Simulation summary

Q: What does r2SCAN+D3(BJ) give for Ti2HfS4Se2 (Cm)?
A: The shortest Hf–neighbor distance in the first coordination shell is 2.508 angstrom and the maximum first-shell Hf–neighbour separation r_max is 2.654 angstrom.

Task: estimate the HSE06 result for HfAl₂F₈ (#12).
Answer: shortest Hf–neighbor distance in the first coordination shell 1.995 angstrom and maximum first-shell Hf–neighbour separation r_max 1.999 angstrom

Task: estimate the r2SCAN+D3(BJ) result for Hf₂VS₆ (#148) (at a pressure of 3 GPa).
Answer: shortest Hf–neighbor distance in the first coordination shell 2.500 angstrom and maximum first-shell Hf–neighbour separation r_max 2.502 angstrom